Simulation summary

Q: What does DFT-LDA give for Ta4Ru2N3 [C2/m, No. 12] (remark: doubtful: it includes the strain energy of another functional's geometry)?
A: The energy of formation is -0.82 eV/atom.

Q: What does GGA-PBEsol give for Cr3SiP [P-421m]?
A: The energy of formation is 0.05 eV/atom.

As measured, ZrTiO4 (Pbcn) has a formation enthalpy of -2024.1 kJ/mol, or -3.4964 eV/atom (298 K).
Task: estimate the r2SCAN+rVV10 result for ordered Zr0.5Ti0.5O2 [P-3m1, No. 164] (remark: doubtful: it includes the strain energy of another functional's geometry).
Answer: energy of formation -3.31 eV/atom

Q: What does SevenNet-l3i5 (machine-learned potential) give for KZnCO3F [P-6m2]?
A: The energy of formation is -1.73 eV/atom.

Q: What does DFT-LDA give for HfPt2Se6 [P-3m1] (remark: doubtful: it includes the strain energy of another functional's geometry)?
A: The energy of formation is -0.66 eV/atom.

Task: estimate the PET-MAD-S 1.6 (machine-learned potential) result for AgCu2Al [P3m1, No. 156].
Answer: energy of formation -0.06 eV/atom

Q: What does GGA-PBEsol give for InBN2 [Cm]?
A: The energy of formation is -0.03 eV/atom.

Task: estimate the GGA-PBEsol result for BaPbPBr [Pmm2, No. 25].
Answer: energy of formation -0.77 eV/atom